First-principles data

InGaTe₂ [I222], +2.4% biaxial strain in the (001) plane, other dimensions held; DFT-PBEsol; mean distance to the nearest neighbour 2.884 Å; shortest distance from In to its first shell of neighbours 2.825 Å; longest distance from In to its first shell of neighbours 3.549 Å
YCl3, sheet, -1.5% biaxial strain in its plane; DFT-PBE; mean distance to the nearest neighbour 2.648 Å; height between the outermost atoms 3.013 Å; shortest distance from Cl to its first shell of neighbours 2.648 Å; longest distance from Cl to its first shell of neighbours 2.648 Å
Sn₈STe₇ [Pmmm], on the lattice of Pb8STe7; DFT-PBEsol; mean distance to the nearest neighbour 3.137 Å; mean distance from the Sn site to its 6 nearest neighbours 3.191 Å
PbSe, sheet, +1.2% biaxial strain in its plane; DFT-PBEsol; mean distance to the nearest neighbour 2.783 Å; height between the outermost atoms 2.838 Å; shortest distance from Pb to its first shell of neighbours 2.783 Å; longest distance from Pb to its first shell of neighbours 3.097 Å
In₂GaP₂As [Imm2], +1.5% biaxial strain in the (001) plane, other dimensions held; DFT-PBE; mean distance to the nearest neighbour 2.543 Å; shortest distance from In to its first shell of neighbours 2.593 Å; longest distance from In to its first shell of neighbours 2.663 Å
Ba₂Zr₂Ti₃O₁₂ [R3̄], +4.5% uniaxial strain along [11-20], other dimensions held; DFT-PBEsol; mean distance to the nearest neighbour 2.006 Å; shortest distance from O to its first shell of neighbours 1.852 Å; longest distance from O to its first shell of neighbours 2.303 Å
Co₈Si₃Ge [Pm], -3% uniaxial strain along [010], other dimensions held; DFT-PBEsol; mean distance to the nearest neighbour 2.263 Å; shortest distance from Ge to its first shell of neighbours 2.284 Å; longest distance from Ge to its first shell of neighbours 2.547 Å
CdZn₄SSe₄ [Imm2], +1.2% shear strain between [001] and [100]; DFT-r2SCAN; mean distance to the nearest neighbour 2.425 Å; shortest distance from Zn to its first shell of neighbours 2.332 Å; longest distance from Zn to its first shell of neighbours 2.467 Å
Ge₃Si₃N₈ [R3], on the lattice of Zr3Si3N8; DFT-PBEsol; mean distance to the nearest neighbour 1.797 Å; mean distance from the Ge site to its 4 nearest neighbours 1.932 Å
YGaAl₂N₄ [P4̄2m], +1.8% shear strain between [110] and [001]; DFT-PBEsol; mean distance to the nearest neighbour 1.966 Å; shortest distance from Al to its first shell of neighbours 1.927 Å; longest distance from Al to its first shell of neighbours 1.935 Å
Bi₄Sb₂S₉, two-dimensional crystal; DFT-PBEsol; mean distance to the nearest neighbour 2.713 Å; height between the outermost atoms 6.627 Å; lattice constant a 3.945 Å; lattice constant b 20.54 Å; mean distance from the S site to its first shell of neighbours 2.812 Å
W2Mo2S5Se3 [Pm], +2.4% uniaxial strain along [100], other dimensions held; PBE+D3(BJ); mean distance to the nearest neighbour 2.440 Å; shortest distance from Mo to its first shell of neighbours 2.404 Å; longest distance from Mo to its first shell of neighbours 2.552 Å